DFT results

- platinum monosilicide (space group No. 62), Co atom occupying a Pt lattice site (Co_Pt): PBEsol (remark: the crystal distorts easily, so it may depend on the cell) relaxation volume in a 192-site supercell -6.8 Å^3, distance from the point-defect atom to the closest silicon atom 2.31 angstrom, Bader charge on the Co point-defect atom -0.32 e
- Ti2AlC (space group P63/mmc), H trapped at a vacancy of Al, H next to 3 Ti: r2SCAN (remark: rough, from a coarse k-mesh) relaxation volume -1.4 Å^3
- monoclinic hafnium(IV) oxide, pair made of the O self-interstitial and a H interstitial (O_i–H_i), global-minimum configuration found for each charge state: r2SCAN (remark: not checked against measurements) V_rel (q = +1, EF = VBM) 2.9 Å^3, relaxation volume (charge state +1, electron reservoir at the CBM) 3.8 Å^3, dE_f/dε_∥ ((001) biaxial strain, tension positive, charge state +1, EF = E_VBM) -52 meV/%, rate of change of formation energy with axial tensile strain, stress applied along [100] only, charge +1, electron chemical potential at the valence band maximum 26 meV/%
- monoclinic zirconium(IV) oxide (space group No. 14), Ag interstitial (Ag_i), in the lowest-energy configuration along its migration path: HSE06 (remark: a rival form or path lies close; not checked against measurements) V_rel (q = +1, EF = VBM) 11.2 Å^3, relaxation volume (charge state +1, electron reservoir at the CBM) 10.6 Å^3
- diamond cubic elemental silicon (space group No. 227), pair made of a F interstitial and a F interstitial (F_i–F_i), global-minimum configuration found for each charge state: r2SCAN (remark: the pair may not be bound) V_rel (q = +2, EF = VBM) 25.8 Å^3, relaxation volume (charge state +2, electron reservoir at the CBM) 20.1 Å^3, min. slope of formation energy vs. (001) biaxial tensile strain across orientational variants of the defect, q = +2, EF = VBM -198 meV/%, largest (most positive) strain derivative of the formation energy among defect orientations, (001) biaxial tension, charge state +2, Fermi level at the valence band maximum -195 meV/%, dE_f/dε for uniaxial stress ∥ [110] (ε > 0 in tension, q = +2, EF = E_VBM, min. over orientations) -167 meV/%, strain coefficient of the formation energy (tension positive) for uniaxial loading along [110] with free lateral relaxation, most positive over orientations, charge +2, Fermi level at EV -16 meV/%
- θ-tantalum(III) nitride, Ta vacancy (V_Ta): PBEsol (remark: not checked against measurements) relaxation volume -3.8 Å^3, change in total magnetic moment due to the defect 0.0 μB, slope of the defect formation energy versus biaxial strain in the (001) plane (tensile positive) -23 meV/%, ∂E_form/∂ε for [100] uniaxial loading with free lateral relaxation, tensile strain positive -8 meV/%
- niobium disilicide (space group No. 180), Nb self-interstitial (Nb_i): r2SCAN relaxation volume in a 243-site supercell 23.5 Å^3, distance from the point-defect atom to the closest silicon atom 2.40 angstrom, Bader charge on the Nb point-defect atom 0.51 e
- MnP-type NiSi (space group Pnma), Au on Ni's site next to a vacancy of Ni, in the lowest form on its migration path: RPBE (remark: a rival form or path lies close; not checked against measurements) relaxation volume 6.1 Å^3
- cubic boron nitride, B on the N site (B_N), global-minimum configuration found for each charge state: HSE06 (remark: not checked against measurements) V_rel (q = -1, EF = VBM) 4.8 Å^3, relaxation volume (charge state -1, electron reservoir at the CBM) 4.2 Å^3, dE_f/dε_∥ ((001) biaxial strain, tension positive, charge state -1, EF = E_VBM) -187 meV/%, dE_f/dε for uniaxial stress ∥ [110] (ε > 0 in tension, q = -1, EF = E_VBM, min. over orientations) -119 meV/%, strain coefficient of the formation energy (tension positive) for uniaxial loading along [110] with free lateral relaxation, most positive over orientations, charge -1, Fermi level at EV -70 meV/%
- HfZrO4 (space group Pc), interstitial H next to interstitial H, an ordered alloy, in its lowest form at each charge: r2SCAN (remark: the pair may not be bound; not checked against measurements) V_rel (q = +2, EF = VBM) 4.2 Å^3, relaxation volume (charge state +2, electron reservoir at the CBM) 8.4 Å^3, dE_f/dε_∥ ((001) biaxial strain, tension positive, charge state +2, EF = E_VBM) -77 meV/%, rate of change of formation energy with axial tensile strain, stress applied along [100] only, charge +2, electron chemical potential at the valence band maximum -72 meV/%
- 4H-carborundum, H interstitial (H_i), in the lowest-energy configuration along its migration path: PBEsol (remark: a rival form or path lies close; not checked against measurements) V_rel (q = +1, EF = VBM) 2.0 Å^3, relaxation volume (charge state +1, electron reservoir at the CBM) 2.2 Å^3
- zinc blende gallium monophosphide, P self-interstitial (P_i), global-minimum configuration found for each charge state: DD-r2SCAN (remark: not checked against measurements) V_rel (q = +1, EF = VBM) 23.5 Å^3, relaxation volume (charge state +1, electron reservoir at the CBM) 20.7 Å^3, min. slope of formation energy vs. (001) biaxial tensile strain across orientational variants of the defect, q = +1, EF = VBM -233 meV/%, largest (most positive) strain derivative of the formation energy among defect orientations, (001) biaxial tension, charge state +1, Fermi level at the valence band maximum 9 meV/%, dE_f/dε for uniaxial stress ∥ [110] (ε > 0 in tension, q = +1, EF = E_VBM, min. over orientations) -123 meV/%, strain coefficient of the formation energy (tension positive) for uniaxial loading along [110] with free lateral relaxation, most positive over orientations, charge +1, Fermi level at EV 23 meV/%
- w-aluminium nitride, pair made of a N vacancy and a B atom occupying an Al lattice site (V_N–B_Al), global-minimum configuration found for each charge state: HSE06 (remark: not checked against measurements) V_rel (q = +1, EF = VBM) -8.5 Å^3, relaxation volume (charge state +1, electron reservoir at the CBM) -1.5 Å^3, dE_f/dε_∥ ((001) biaxial strain, tension positive, charge state +1, EF = E_VBM) 218 meV/%, dE_f/dε for uniaxial stress ∥ [100] (ε > 0 in tension, q = +1, EF = E_VBM, min. over orientations) 37 meV/%, strain coefficient of the formation energy (tension positive) for uniaxial loading along [100] with free lateral relaxation, most positive over orientations, charge +1, Fermi level at EV 159 meV/%
- β-trisilicon tetranitride, pair made of an O interstitial and Si on the N site (O_i–Si_N), global-minimum configuration found for each charge state: DD-r2SCAN (remark: not checked against measurements) V_rel (q = -3, EF = VBM) 10.3 Å^3, relaxation volume (charge state -3, electron reservoir at the CBM) 3.5 Å^3, dE_f/dε_∥ ((001) biaxial strain, tension positive, charge state -3, EF = E_VBM) -158 meV/%, dE_f/dε for uniaxial stress ∥ [100] (ε > 0 in tension, q = -3, EF = E_VBM, min. over orientations) -252 meV/%, strain coefficient of the formation energy (tension positive) for uniaxial loading along [100] with free lateral relaxation, most positive over orientations, charge -3, Fermi level at EV 130 meV/%
- β-gallium sesquioxide, pair made of an O vacancy and a C atom occupying an O lattice site (V_O–C_O), global-minimum configuration found for each charge state: HSE06 (remark: not checked against measurements) V_rel (q = +2, EF = VBM) 7.6 Å^3, relaxation volume (charge state +2, electron reservoir at the CBM) 22.4 Å^3, dE_f/dε_∥ ((001) biaxial strain, tension positive, charge state +2, EF = E_VBM) -227 meV/%, rate of change of formation energy with axial tensile strain, stress applied along [100] only, charge +2, electron chemical potential at the valence band maximum -73 meV/%
- cubic diamond (carbon), As-vacancy complex (V_C–As_C), global-minimum configuration found for each charge state: r2SCAN V_rel (q = -1, EF = VBM) 5.1 Å^3, relaxation volume (charge state -1, electron reservoir at the CBM) 4.3 Å^3, dE_f/dε_∥ ((001) biaxial strain, tension positive, charge state -1, EF = E_VBM) -256 meV/%, dE_f/dε for uniaxial stress ∥ [110] (ε > 0 in tension, q = -1, EF = E_VBM, min. over orientations) -300 meV/%, strain coefficient of the formation energy (tension positive) for uniaxial loading along [110] with free lateral relaxation, most positive over orientations, charge -1, Fermi level at EV 47 meV/%
- metallic silver (space group No. 225), substitutional Ta dopant (Ta_Ag): r2SCAN (remark: its electronic state is unsure) relaxation volume in a 216-site supercell 0.6 Å^3, distance from the point-defect atom to the closest silver atom 2.89 angstrom, Bader charge on the Ta point-defect atom 1.18 e
- fcc nickel, substitutional Sc dopant (Sc_Ni): PBEsol (remark: the same calculation in RPBE missed its lab check) relaxation volume 6.9 Å^3, slope of the defect formation energy versus biaxial strain in the (111) plane (tensile positive) -138 meV/%, ∂E_form/∂ε for [100] uniaxial loading with free lateral relaxation, tensile strain positive -27 meV/%
- CuAu-type In0.5Ga0.5As, Ni interstitial (Ni_i), atomically ordered alloy, minimum-energy site along the migration pathway: PBEsol (remark: a rival form or path lies close; not checked against measurements) relaxation volume in charge state 0 6.9 Å^3
- bixbyite In2O3 (space group Ia-3), Rh on In's site, in its lowest form at each charge: HSE06 (remark: not checked against measurements) relaxation volume in charge state 0 -6.8 Å^3, slope of the defect formation energy versus biaxial strain in the (001) plane (tensile positive) for charge state 0 74 meV/%, lowest slope of formation energy vs. tensile strain among defect orientations, uniaxial stress along [110], charge 0 23 meV/%, rate of change of the formation energy with uniaxial-stress tensile strain along [110], q = 0, highest value over orientations 27 meV/%
- InGaZnO4 (space group P2/m), Sn on In's site next to Zn on Ga's site, with its cations ordered, in its lowest form at each charge: HSEsol (remark: not checked against measurements) relaxation volume in charge state 0 1.1 Å^3, slope of the defect formation energy versus biaxial strain in the (001) plane (tensile positive) for charge state 0 20 meV/%, ∂E_form/∂ε for [100] uniaxial loading with free lateral relaxation, tensile strain positive, charge 0 15 meV/%
- scandium trialuminide (space group No. 221), Ni atom occupying an Al lattice site (Ni_Al): r2SCAN relaxation volume in a 216-site supercell -6.2 Å^3, distance from the point-defect atom to the closest aluminum atom 2.77 angstrom, Bader charge on the Ni point-defect atom -1.17 e
- Ru (space group Fm-3m), Pb on Ru's site at the intrinsic stacking fault on (111): r2SCAN (VASP) relaxation volume Ω_rel in the bulk-like region distant from the fault 9.4 Å^3
- zinc blende Si0.5Ge0.5, pair made of an O interstitial and a B atom occupying a Si lattice site (O_i–B_Si), ordered alloy, lowest-energy configuration for each charge state: r2SCAN (remark: not checked against measurements) V_rel (q = -1, EF = VBM) -4.5 Å^3, relaxation volume (charge state -1, electron reservoir at the CBM) -1.7 Å^3, min. slope of formation energy vs. (001) biaxial tensile strain across orientational variants of the defect, q = -1, EF = VBM 21 meV/%, largest (most positive) strain derivative of the formation energy among defect orientations, (001) biaxial tension, charge state -1, Fermi level at the valence band maximum 36 meV/%, dE_f/dε for uniaxial stress ∥ [110] (ε > 0 in tension, q = -1, EF = E_VBM, min. over orientations) -41 meV/%, strain coefficient of the formation energy (tension positive) for uniaxial loading along [110] with free lateral relaxation, most positive over orientations, charge -1, Fermi level at EV 65 meV/%
- Al3Ni5 (space group No. 65), Al on the Ni site (Al_Ni), 4-fold Wyckoff position with 2mm symmetry, in the setting with a < b: r2SCAN relaxation volume in a 128-site supercell 6.1 Å^3
- copper dialuminide (space group No. 140), W atom occupying an Al lattice site (W_Al): r2SCAN relaxation volume in a 192-site supercell -2.5 Å^3, distance from the point-defect atom to the closest aluminum atom 2.57 angstrom, Δr(W), displacement of the defect atom from the site centre 0.30 angstrom, Bader charge on the W point-defect atom -0.97 e
- FeSi-type cobalt monosilicide, Fe atom occupying a Co lattice site (Fe_Co): RPBE (remark: not checked against measurements) relaxation volume 0.6 Å^3, solute local moment 0.5 μB, change in total magnetic moment due to the defect 1.1 μB, slope of the defect formation energy versus biaxial strain in the (001) plane (tensile positive) -10 meV/%, ∂E_form/∂ε for [100] uniaxial loading with free lateral relaxation, tensile strain positive -4 meV/%
- calcium monosilicide (space group No. 63), Cl interstitial (Cl_i): r2SCAN relaxation volume in a 192-site supercell 28.3 Å^3, distance from the point-defect atom to the closest calcium atom 2.55 angstrom, Bader charge on the Cl point-defect atom -0.91 e
- magnesium monoxide (space group No. 225), oxygen divacancy (V_O–V_O), global-minimum configuration found for each charge state: r2SCAN (remark: the pair may not be bound; a doubtful electronic state; not checked against measurements) V_rel (q = +2, EF = VBM) 7.1 Å^3, relaxation volume (charge state +2, electron reservoir at the CBM) 26.7 Å^3, min. slope of formation energy vs. (001) biaxial tensile strain across orientational variants of the defect, q = +2, EF = VBM -103 meV/%, largest (most positive) strain derivative of the formation energy among defect orientations, (001) biaxial tension, charge state +2, Fermi level at the valence band maximum -102 meV/%, dE_f/dε for uniaxial stress ∥ [110] (ε > 0 in tension, q = +2, EF = E_VBM, min. over orientations) -54 meV/%, strain coefficient of the formation energy (tension positive) for uniaxial loading along [110] with free lateral relaxation, most positive over orientations, charge +2, Fermi level at EV -43 meV/%
- face-centered cubic elemental rhodium, substitutional Mn dopant (Mn_Rh): r2SCAN (remark: the same calculation in PBEsol missed its lab check) relaxation volume 0.0 Å^3, slope of the defect formation energy versus biaxial strain in the (111) plane (tensile positive) -1 meV/%, ∂E_form/∂ε for [100] uniaxial loading with free lateral relaxation, tensile strain positive 0 meV/%
- wurtzite GaN (space group P63mc), interstitial Ti, in the lowest form on its migration path: PBEsol (remark: not checked against measurements) V_rel (q = +2, EF = VBM) 14.9 Å^3, relaxation volume (charge state +2, electron reservoir at the CBM) 26.1 Å^3
- Al3Nb (space group I4/mmm), interstitial Al, Al-Al dumbbell on Al's site, oriented about ⟨001⟩, D022 structure: r2SCAN relaxation volume in a 108-site supercell 19.3 Å^3